Computed values

We ran PBE on a 2D form of TaS₂ (both in-plane lattice constants changed by -1%) and found that its average nearest-neighbor distance is 2.474 Å, its thickness between the outermost atoms is 3.093 Å, its d_min(Ta–first shell) is 2.474 Å and its longest Ta bond length in the first coordination shell is 2.474 Å.

We ran r²SCAN+rVV10 on SnPd₄Te₅Se₅ (space group P3m1, #156) (-2.25% axial strain along [1-100] at fixed cross-section) and found that its average nearest-neighbor distance is 2.656 Å, its d_min(Se–first shell) is 2.544 Å and its longest Se bond length in the first coordination shell is 2.581 Å.

We ran PBEsol on WCo₂ (space group P-3m1, #164) (lattice parameters set to FeCo₂ values) and found that its average nearest-neighbor distance is 2.395 Å and its ⟨d_NN⟩ (W site, 12-fold coordination) is 2.498 Å.

We ran PBE on Ba₂YCu₅S₆ (space group C2/m, #12) (+1.5% (100) biaxial strain, out-of-plane dimension fixed) and found that its average nearest-neighbor distance is 2.464 Å, its d_min(Y–first shell) is 2.765 Å and its longest Y bond length in the first coordination shell is 2.791 Å.

When CdI2-type PtSe₂ (+2.4% axial strain along [1-100] at fixed cross-section) is calculated with PBE+D3(BJ), the average nearest-neighbor distance is 2.533 Å, the d_min(Se–first shell) is 2.533 Å and the longest Se bond length in the first coordination shell is 2.552 Å.

When ZnSnSb2 (space group I-42d) (+2.4% biaxial strain in the (001) plane, other dimensions held) is calculated with PBEsol, the average nearest-neighbor distance is 2.721 Å, the d_min(Sb–first shell) is 2.673 Å and the longest Sb bond length in the first coordination shell is 2.866 Å.

We ran PBEsol on GaNi₂Cu (space group Fm-3m, #225) (lattice parameters set to TiNi₂Cu values) and found that its average nearest-neighbor distance is 2.483 Å and its ⟨d_NN⟩ (Ga site, 8-fold coordination) is 2.483 Å.

When a 2D form of BiSbS₃ (both in-plane lattice constants changed by +1.6%) is calculated with PBEsol, the average nearest-neighbor distance is 2.552 Å, the thickness between the outermost atoms is 6.509 Å, the d_min(S–first shell) is 2.475 Å and the longest S bond length in the first coordination shell is 2.655 Å.